Computed values

Within scalar-relativistic r2SCAN, the Rb–Ta pair (neutral atoms, isolated) (b = 0 trajectory on the lowest electronic state found, as a function of relative translational energy) (remark: not checked against measurements) is found to have a classical turning point at 300 eV of 0.934 Å, a classical turning point at 1000 eV of 0.688 Å and a classical turning point at 3000 eV of 0.508 Å.

Within PBEsol on HSE06 geometries, the model's 81 O atoms bonded to three Sn in the rutile SnO2 in a stack of amorphous SiO2 on rutile SnO2(101) (remark: atoms' shifts narrowly missed their lab check; one small model of the interface) is found to have a mean initial-state O 1s binding-energy shift (relative to the mean line inside the rutile SnO2) of 0.03 eV, a lowest initial-state O 1s binding-energy shift (relative to the mean line inside the rutile SnO2) of -0.35 eV and a highest initial-state O 1s binding-energy shift (relative to the mean line inside the rutile SnO2) of 0.56 eV.

Within r2SCAN+rVV10, the reaction Si4H10(g) → Si2H5* + Si2H5* (dissociative adsorption; the two halves go to facing atoms of two dimer rows) at whichever two nearby dimer atoms give the lowest path (bare Si and bare Si) on clean Si(001)-(2×1) (surface cell area 2.36 nm²) is found to have a Si-Si distance at the transition state (a bond that the reaction forms, shorter of two) of 3.06 Å, a Si-Si distance at the transition state (a bond that the reaction forms, longer of two) of 3.39 Å, a TS bond length of the Si–Si bond that is cleaved of 2.41 Å and a lower bound on the imaginary frequency of the transition state of 61 cm-1.

Within RPBE on r2SCAN+rVV10 geometries, a zero-bias MIM junction of FE HfO2(001) (Pca2_1) with V(110) on both sides (8 cation layers thick, bcc V strained to match the film, single domain with abrupt interfaces, polarization relative to cubic fluorite) (remark: the same calculation in r2SCAN+rVV10 missed its lab check; includes any change in the interface's bonding) is found to have a Δφ_Bn on switching P from pointing toward the electrode to pointing away from it of 0.31 eV.

Sn-doped polar orthorhombic ZrO2 (Pca2₁) with Sn on 6.25% of cation sites (zero external stress, single Zr30Sn2O64 SQS cell, concerted ferroelectric switching via tetragonal geometry) was studied in DFT (PBEsol) (remark: the same calculation in r2SCAN+rVV10 missed its lab check; real films switch at far lower fields), where its intrinsic coercive field for forward switching, from the steepest slope of the energy path equals 9.6 MV/cm and its intrinsic switching field from the maximum slope of the energy path, backward equals 10.5 MV/cm.

A Cl atom (bonded to Ga, and to In of the surface) of intact adsorbed GaCl3 on bare amorphous InGaZnO4 (coverage 0.86 per nm²) was studied in HSE06 ΔSCF on r2SCAN+rVV10 geometries (remark: its lab check passed, but had no case like this; one small patch, and a learned potential made the glass; partly dissociated, with a bond stretched by over 18%), where its E_B(Cl 2p3/2) (adsorbate-free surface E_vac = 0, calibrated to one experimental line) equals 204.73 eV.

Within LAK on r2SCAN geometries, a Ga atom (bonded to 5 O at 1.83 to 2.19 Å) in Ga2O3 in the amorphous state (melt-quench model no. 3, without defects) (remark: such values missed their lab check; a learned potential made the glass) is found to have a ⁷¹Ga quadrupole coupling C_Q (eQV_zz/h) of 17.6 MHz.

the reaction SiHBr3* → SiHBr2* + Br* on Si-terminated C49-TiSi2(021) (axes a < c < b) was studied in harmonic transition-state theory on r2SCAN+rVV10//rev-vdW-DF2 (remark: the same calculation in rev-vdW-DF2 missed its lab check on barriers; the saddle is mainly another motion than the bond's breaking; further bonds break past the saddle), where its log10 k_fwd (s⁻¹) at 200 °C equals 10.6, its log10 k_fwd (s⁻¹) at 300 °C equals 10.9, its log10 k_fwd (s⁻¹) at 400 °C equals 11.1, its log₁₀(k_−1/s⁻¹), reverse step, per site with θ = 1 for each reacting adsorbate, T = 300 °C equals -2.4 and its log10 of the probability of reaction per surface impingement from the gas at 300 °C equals -2.6.